Task: estimate the rev-vdW-DF2//r2SCAN+rVV10 result for the reaction O-[C10H23Si]* + Ru(EtCp)2 → O-Ru(EtCp)* + [C10H23Si]EtCp (Ru(EtCp)2 = bis(ethylcyclopentadienyl)ruthenium) at a full inhibitor layer of (dimethylamino)dimethyl(octyl)silane (bound by SiMe2(nOct)(NMe2) + H* → SiC10H23* + C2H7N; 2.8 per nm²), less one molecule per cell, on a-SiO₂ with a surface OH coverage of 4.1 per nm² (1.45 nm² of surface per supercell) (remark: not checked against measurements; from a constrained structure, not a true saddle; one patch of a glass that a learned potential made; the reference layer relaxed to a lower form; the slab has a lower form).
Answer: transition-state energy (relative to the separated reactants) 4.71 eV and activation barrier (from the adsorbed state) 5.53 eV

Q: What does optB88-vdW//r2SCAN+rVV10 give for the reaction Hf(NEtMe)4 → Hf(NEtMe)3* + NEtMe* (with further changes of bonds; Hf(NEtMe)4 = tetrakis(ethylmethylamido)hafnium) on HfO₂(-111) (monoclinic, hydroxylated, terminal OH 2.3/nm², bridging OH 2.3/nm²) (1.31 nm² of surface per supercell) (remark: not checked against measurements; other bonds change too)?
A: The reaction energy (from the separated reactants to the adsorbed products, with the surface annealed) is -3.32 eV.